Calculations on an orthorhombic Ni2Ir3B3(112) slab in Imm2 (slab: large) with DFT-r2SCAN yield a H2O adsorption energy using the regularized-restored SCAN (r²SCAN) functional of -0.99 eV, a NH3 adsorption energy using the regularized-restored SCAN (r²SCAN) functional of -1.68 eV and a H2O adsorption energy minus NH3 adsorption energy with the r2SCAN meta-GGA functional of 0.69 eV.
Calculations on an orthorhombic MoRuB8(001) slab in Pmma (slab: large) with DFT-r2SCAN yield a H2O adsorption energy using the regularized-restored SCAN (r²SCAN) functional of -0.58 eV, a NH3 adsorption energy using the regularized-restored SCAN (r²SCAN) functional of -1.19 eV and a H2O adsorption energy minus NH3 adsorption energy with the r2SCAN meta-GGA functional of 0.61 eV.
With DFT-r2SCAN, we obtain for a L12 NiPt3(111) slab a H2O adsorption energy using the regularized-restored SCAN (r²SCAN) functional of -0.69 eV, a NH3 adsorption energy using the regularized-restored SCAN (r²SCAN) functional of -1.13 eV and a H2O adsorption energy minus NH3 adsorption energy with the r2SCAN meta-GGA functional of 0.44 eV.
Calculations on a monoclinic Co32IrB31(110) slab in Cm (slab: large) with DFT-r2SCAN yield a H2O adsorption energy using the regularized-restored SCAN (r²SCAN) functional of -0.78 eV.
Calculations on a rhombohedral NiPtO2(0001) slab in R-3m (slab: large) with DFT-r2SCAN yield a H2O adsorption energy using the regularized-restored SCAN (r²SCAN) functional of -0.98 eV, a NH3 adsorption energy using the regularized-restored SCAN (r²SCAN) functional of -1.17 eV and a H2O adsorption energy minus NH3 adsorption energy with the r2SCAN meta-GGA functional of 0.19 eV.
Calculations on a tetragonal W2Si(001) slab in P4/nmm (slab: large) with DFT-r2SCAN yield a H2O adsorption energy using the regularized-restored SCAN (r²SCAN) functional of -0.31 eV, a NH3 adsorption energy using the regularized-restored SCAN (r²SCAN) functional of -0.79 eV and a H2O adsorption energy minus NH3 adsorption energy with the r2SCAN meta-GGA functional of 0.48 eV.
With DFT-r2SCAN, we obtain for the (102) surface of WMoB2 in Pmc21 (slab: large) a H2O adsorption energy using the regularized-restored SCAN (r²SCAN) functional of -0.81 eV, a NH3 adsorption energy using the regularized-restored SCAN (r²SCAN) functional of -1.32 eV and a H2O adsorption energy minus NH3 adsorption energy with the r2SCAN meta-GGA functional of 0.51 eV.
Calculations on the (201) surface of MgNiIr5CdB2 in P2/m (slab: large) with DFT-r2SCAN yield a H2O adsorption energy using the regularized-restored SCAN (r²SCAN) functional of -1.02 eV, a NH3 adsorption energy using the regularized-restored SCAN (r²SCAN) functional of -1.37 eV and a H2O adsorption energy minus NH3 adsorption energy with the r2SCAN meta-GGA functional of 0.35 eV.
Calculations on the (211) surface of Co3Ni in Pm-3n (slab: large) with DFT-r2SCAN yield a H2O adsorption energy using the regularized-restored SCAN (r²SCAN) functional of -0.72 eV, a NH3 adsorption energy using the regularized-restored SCAN (r²SCAN) functional of -1.03 eV and a H2O adsorption energy minus NH3 adsorption energy with the r2SCAN meta-GGA functional of 0.31 eV.
With DFT-r2SCAN, we obtain for a monoclinic Ni4GeSi3(012) slab in P2_1/m a H2O adsorption energy using the regularized-restored SCAN (r²SCAN) functional of -0.60 eV, a NH3 adsorption energy using the regularized-restored SCAN (r²SCAN) functional of -1.20 eV and a H2O adsorption energy minus NH3 adsorption energy with the r2SCAN meta-GGA functional of 0.60 eV.
With DFT-r2SCAN, we obtain for a cubic Co(111) slab in Fm-3m a H2O adsorption energy using the regularized-restored SCAN (r²SCAN) functional of -0.38 eV.
Calculations on the (001) surface of YCu3O6 in C2/m with DFT-r2SCAN yield a H2O adsorption energy using the regularized-restored SCAN (r²SCAN) functional of -0.78 eV.
With DFT-r2SCAN, we obtain for a cubic Ti3Cu2O(110) slab in P4_132 a H2O adsorption energy using the regularized-restored SCAN (r²SCAN) functional of -1.16 eV, a NH3 adsorption energy using the regularized-restored SCAN (r²SCAN) functional of -1.24 eV and a H2O adsorption energy minus NH3 adsorption energy with the r2SCAN meta-GGA functional of 0.090 eV.
With DFT-r2SCAN, we obtain for OsIr3 in P63/mmc (slab: large) a H2O adsorption energy using the regularized-restored SCAN (r²SCAN) functional of -0.60 eV.
With DFT-r2SCAN, we obtain for a tetragonal Mo5As4(110) slab in I4/m (slab: large) a H2O adsorption energy using the regularized-restored SCAN (r²SCAN) functional of -0.67 eV, a NH3 adsorption energy using the regularized-restored SCAN (r²SCAN) functional of -1.03 eV and a H2O adsorption energy minus NH3 adsorption energy with the r2SCAN meta-GGA functional of 0.36 eV.
With DFT-r2SCAN, we obtain for a trigonal Ni9AlSi2(0001) slab in P-3m1 (slab: large) a H2O adsorption energy using the regularized-restored SCAN (r²SCAN) functional of -0.42 eV, a NH3 adsorption energy using the regularized-restored SCAN (r²SCAN) functional of -0.88 eV and a H2O adsorption energy minus NH3 adsorption energy with the r2SCAN meta-GGA functional of 0.46 eV.
Calculations on a tetragonal Co8Pt16BP3(001) slab in P4/mmm (slab: large) with DFT-r2SCAN yield a H2O adsorption energy using the regularized-restored SCAN (r²SCAN) functional of -0.47 eV.
Calculations on the (0001) surface of WMoB8 in P-6m2 (slab: large) with DFT-r2SCAN yield a H2O adsorption energy using the regularized-restored SCAN (r²SCAN) functional of -1.54 eV.
Calculations on a cubic Pd6Cu4Au6B(111) slab in Im-3m (slab: large) with DFT-r2SCAN yield a H2O adsorption energy using the regularized-restored SCAN (r²SCAN) functional of -0.44 eV, a NH3 adsorption energy using the regularized-restored SCAN (r²SCAN) functional of -1.13 eV and a H2O adsorption energy minus NH3 adsorption energy with the r2SCAN meta-GGA functional of 0.69 eV.
With DFT-r2SCAN, we obtain for a tetragonal Pt4Cu3Sb(114) slab in I4/mmm (slab: large) a H2O adsorption energy using the regularized-restored SCAN (r²SCAN) functional of -0.45 eV, a NH3 adsorption energy using the regularized-restored SCAN (r²SCAN) functional of -0.81 eV and a H2O adsorption energy minus NH3 adsorption energy with the r2SCAN meta-GGA functional of 0.36 eV.
With DFT-r2SCAN, we obtain for the (011) surface of Ni25RhPd5AuGe30BAs in Pm (slab: large) a H2O adsorption energy using the regularized-restored SCAN (r²SCAN) functional of -0.41 eV, a NH3 adsorption energy using the regularized-restored SCAN (r²SCAN) functional of -1.18 eV and a H2O adsorption energy minus NH3 adsorption energy with the r2SCAN meta-GGA functional of 0.77 eV.
Calculations on an orthorhombic TiRu3O8(010) slab in Immm with DFT-r2SCAN yield a H2O adsorption energy using the regularized-restored SCAN (r²SCAN) functional of -1.28 eV, a NH3 adsorption energy using the regularized-restored SCAN (r²SCAN) functional of -1.82 eV and a H2O adsorption energy minus NH3 adsorption energy with the r2SCAN meta-GGA functional of 0.55 eV.
Calculations on a rhombohedral Ni3Pt7(0001) slab in R-3m (slab: large) with DFT-r2SCAN yield a H2O adsorption energy using the regularized-restored SCAN (r²SCAN) functional of -0.46 eV, a NH3 adsorption energy using the regularized-restored SCAN (r²SCAN) functional of -1.15 eV and a H2O adsorption energy minus NH3 adsorption energy with the r2SCAN meta-GGA functional of 0.69 eV.
Calculations on a trigonal Ti16Cu11P16S8(0001) slab in P-3m1 (slab: large) with DFT-r2SCAN yield a H2O adsorption energy using the regularized-restored SCAN (r²SCAN) functional of -0.79 eV.